Computed values

Task: estimate the r2SCAN result for TaRh2Pt4 [C2/m].
Answer: Vzz at the Ta nucleus 2.15 ×10²¹ V/m², electric field gradient asymmetry η at the tantalum nucleus 0.60, magnitude of the Ta quadrupole coupling constant 165 MHz and highest NQR transition frequency for Ta 34.1 MHz

Task: estimate the r2SCAN result for HgMn(SeCN)₄ [No. 82].
Answer: Vzz at the C nucleus -3.81 ×10²¹ V/m²

Task: estimate the r2SCAN result for Ba₂MgPt₂ [No. 72].
Answer: Vzz at the Pt nucleus -15.5 ×10²¹ V/m² and electric field gradient asymmetry η at the platinum nucleus 0.90

Task: estimate the r2SCAN result for Sc3Ni8Ir [R3m].
Answer: Vzz at the Ir nucleus 0.28 ×10²¹ V/m², electric field gradient asymmetry η at the iridium nucleus 0.00, magnitude of the Ir quadrupole coupling constant 5.56 MHz and highest NQR transition frequency for Ir 2.78 MHz

Q: What does r2SCAN give for Pd₂AuGa [No. 123]?
A: The Vzz at the Au nucleus is -17.4 ×10²¹ V/m² and the electric field gradient asymmetry η at the gold nucleus is 0.00.

Task: estimate the r2SCAN result for TaPd₂Au₂ [No. 12].
Answer: Vzz at the Au nucleus -6.14 ×10²¹ V/m², electric field gradient asymmetry η at the gold nucleus 0.96, magnitude of the Au quadrupole coupling constant 81.3 MHz and highest NQR transition frequency for Au 46.5 MHz

Q: What does r2SCAN give for Zr₂Pt₂In [No. 127]?
A: The Vzz at the Pt nucleus is 23.8 ×10²¹ V/m² and the electric field gradient asymmetry η at the platinum nucleus is 0.58.

Q: What does r2SCAN+rVV10 give for Rb3AuSe2 [R-3c]?
A: The Vzz at the Au nucleus is -53.9 ×10²¹ V/m² and the electric field gradient asymmetry η at the gold nucleus is 0.00.

Q: What does r2SCAN give for Ca4Mg3Au [P4/mmm]?
A: The Vzz at the Au nucleus is -4.79 ×10²¹ V/m², the electric field gradient asymmetry η at the gold nucleus is 0.00, the magnitude of the Au quadrupole coupling constant is 63.4 MHz and the highest NQR transition frequency for Au is 31.7 MHz.

Task: estimate the r2SCAN+rVV10 result for Y₁₀Os₂Br₁₅ [No. 2].
Answer: Vzz at the Os nucleus 39.9 ×10²¹ V/m², electric field gradient asymmetry η at the osmium nucleus 0.69, magnitude of the Os quadrupole coupling constant 829 MHz and highest NQR transition frequency for Os 446 MHz

Task: estimate the r2SCAN+rVV10 result for NaHgAlCl₄ [No. 11].
Answer: Vzz at the Hg nucleus -2.13 ×10²¹ V/m² and electric field gradient asymmetry η at the mercury nucleus 0.44

Task: estimate the r2SCAN+U result for MnGaIrO₆ [No. 15].
Answer: Vzz at the Ir nucleus 9.45 ×10²¹ V/m², electric field gradient asymmetry η at the iridium nucleus 0.92, magnitude of the Ir quadrupole coupling constant 186 MHz and highest NQR transition frequency for Ir 105 MHz

Q: What does r2SCAN give for AgIrF₅ [No. 15]?
A: The Vzz at the Ir nucleus is -16.0 ×10²¹ V/m², the electric field gradient asymmetry η at the iridium nucleus is 0.45, the magnitude of the Ir quadrupole coupling constant is 315 MHz and the highest NQR transition frequency for Ir is 163 MHz.

Q: What does r2SCAN give for Ti₃CoPt₂ [No. 123]?
A: The Vzz at the Pt nucleus is -9.64 ×10²¹ V/m² and the electric field gradient asymmetry η at the platinum nucleus is 0.00.

Task: estimate the r2SCAN+U+rVV10 result for HgCrCl₃ [No. 148].
Answer: Vzz at the Hg nucleus 4.25 ×10²¹ V/m², electric field gradient asymmetry η at the mercury nucleus 0.00, magnitude of the Hg quadrupole coupling constant 39.8 MHz and highest NQR transition frequency for Hg 19.9 MHz

Q: What does r2SCAN+rVV10 give for HgTcO4Cl [C2/m]?
A: The Vzz at the Hg nucleus is -42.8 ×10²¹ V/m², the electric field gradient asymmetry η at the mercury nucleus is 0.04, the magnitude of the Hg quadrupole coupling constant is 401 MHz and the highest NQR transition frequency for Hg is 200 MHz.

Q: What does r2SCAN give for Y₃Mg₃PtAu₂ [No. 189]?
A: The Vzz at the Pt nucleus is 4.56 ×10²¹ V/m², the electric field gradient asymmetry η at the platinum nucleus is 0.00, the Vzz at the Au nucleus is 10.7 ×10²¹ V/m², the electric field gradient asymmetry η at the gold nucleus is 0.00, the magnitude of the Au quadrupole coupling constant is 141 MHz and the highest NQR transition frequency for Au is 70.5 MHz.

Task: estimate the r2SCAN+rVV10 result for Fr4OsO4 [I4/m].
Answer: Vzz at the Os nucleus 29.9 ×10²¹ V/m², electric field gradient asymmetry η at the osmium nucleus 0.00, magnitude of the Os quadrupole coupling constant 621 MHz and highest NQR transition frequency for Os 310 MHz

Q: What does r2SCAN+rVV10 give for K2Na2HgAs2 [R-3m]?
A: The Vzz at the Hg nucleus is -70.0 ×10²¹ V/m², the electric field gradient asymmetry η at the mercury nucleus is 0.00, the magnitude of the Hg quadrupole coupling constant is 655 MHz and the highest NQR transition frequency for Hg is 328 MHz.

Task: estimate the r2SCAN result for Ti₁₂PtAl₃ [No. 123].
Answer: Vzz at the Pt nucleus -1.62 ×10²¹ V/m² and electric field gradient asymmetry η at the platinum nucleus 0.00

Task: estimate the r2SCAN result for NaNiUS₄ [No. 11].
Answer: Vzz at the Na nucleus 0.32 ×10²¹ V/m², electric field gradient asymmetry η at the sodium nucleus 0.87, magnitude of the Na quadrupole coupling constant 0.814 MHz, highest NQR transition frequency for Na 0.456 MHz, Vzz at the Ni nucleus 6.23 ×10²¹ V/m² and electric field gradient asymmetry η at the nickel nucleus 0.55

Task: estimate the r2SCAN result for LaRhIr₂Al₄ [No. 166].
Answer: Vzz at the Ir nucleus -1.18 ×10²¹ V/m², electric field gradient asymmetry η at the iridium nucleus 0.00, magnitude of the Ir quadrupole coupling constant 23.4 MHz and highest NQR transition frequency for Ir 11.7 MHz

Task: estimate the r2SCAN result for Pd₄Pt₄Ag [No. 139].
Answer: Vzz at the Pt nucleus -3.94 ×10²¹ V/m² and electric field gradient asymmetry η at the platinum nucleus 0.22

Task: estimate the r2SCAN result for KAu4In2 [I4/mcm].
Answer: Vzz at the Au nucleus -18.0 ×10²¹ V/m² and electric field gradient asymmetry η at the gold nucleus 0.96

Q: What does r2SCAN give for VPdPt₂ [No. 139]?
A: The Vzz at the Pt nucleus is 4.53 ×10²¹ V/m² and the electric field gradient asymmetry η at the platinum nucleus is 0.07.

Task: estimate the r2SCAN+rVV10 result for Cs₆AgAu₂Br₃ [No. 12].
Answer: Vzz at the Au nucleus 0.99 ×10²¹ V/m², electric field gradient asymmetry η at the gold nucleus 0.02, magnitude of the Au quadrupole coupling constant 13.1 MHz and highest NQR transition frequency for Au 6.53 MHz

Task: estimate the r2SCAN result for WNi₄Pt₄ [No. 139].
Answer: Vzz at the Pt nucleus 6.84 ×10²¹ V/m² and electric field gradient asymmetry η at the platinum nucleus 0.13

Task: estimate the r2SCAN result for Gd₂IrO₆ [No. 19].
Answer: Vzz at the Ir nucleus -7.34 ×10²¹ V/m², electric field gradient asymmetry η at the iridium nucleus 0.67, magnitude of the Ir quadrupole coupling constant 145 MHz and highest NQR transition frequency for Ir 77.6 MHz

Q: What does r2SCAN give for La₂RhIrAl₄ [No. 38]?
A: The Vzz at the Ir nucleus is 30.5 ×10²¹ V/m², the electric field gradient asymmetry η at the iridium nucleus is 0.35, the magnitude of the Ir quadrupole coupling constant is 602 MHz and the highest NQR transition frequency for Ir is 307 MHz.

Q: What does r2SCAN give for Zr₂AuIn [No. 139]?
A: The Vzz at the Au nucleus is -16.9 ×10²¹ V/m² and the electric field gradient asymmetry η at the gold nucleus is 0.00.

Task: estimate the r2SCAN result for Pd₂PtAu₂ [No. 12].
Answer: Vzz at the Au nucleus -5.23 ×10²¹ V/m², electric field gradient asymmetry η at the gold nucleus 0.26, magnitude of the Au quadrupole coupling constant 69.2 MHz and highest NQR transition frequency for Au 35.0 MHz

Q: What does r2SCAN give for Mg2Ag3Au2 [C2/m]?
A: The Vzz at the Au nucleus is 5.74 ×10²¹ V/m² and the electric field gradient asymmetry η at the gold nucleus is 0.61.